First-principles data

reaction AlH3(N(CH3)3)* → AlH3* + N(CH3)3* on Rh(111) precovered with 1.9 acac per nm², 1.57 nm² cell, acac: acetylacetonate
functional: rev-vdW-DF2
remark: this method missed its lab check on clean surfaces' barriers; it may split as it lands; the barrier may be too high, as the path starts above the reactants' lowest state; only an estimate, as no saddle converged
activation barrier from the adsorbed reactant: 2.18 eV

reaction MoH2(EtCp)2* → MoH2(EtCp)* + (EtCp)* on Mo(110) precovered with 1.7 (EtCp) per nm², simulation cell of 1.75 nm² in the surface plane
functional: RPBE//rev-vdW-DF2
remark: an adsorbate's ring lies on the surface, and has nearly left its metal; only an estimate, as no saddle converged
activation barrier from the adsorbed reactant: 0.79 eV

elementary reaction cyclo[CH(SiCl3)CHCHCHCH]_ads → cyclo[CH(SiCl2)CHCHCHCH]_ads + Cl_ads over Mo/Si-terminated tetragonal-phase MoSi2(110)
functional: rev-vdW-DF2
remark: this method missed its lab check; the barrier may be far too high, as the path may not begin at the reactant's lowest pose; DFT didn't follow the whole path; the saddle is mainly another motion than the bond's breaking
activation barrier from the adsorbed reactant: 0.40 eV
energy of the transition state relative to the gas-phase reactant: -1.42 eV

O abstraction from HCOOH* to give CHOH* and O* on Ru(10-15) bearing 1.8 PhEt per nm², 1.69 nm² cell, PhEt: ethylbenzene
functional: r2SCAN+rVV10//rev-vdW-DF2
remark: the same calculation in rev-vdW-DF2 missed its lab check on clean surfaces' barriers; an adsorbed state may be short-lived
activation barrier from the adsorbed reactant: 0.81 eV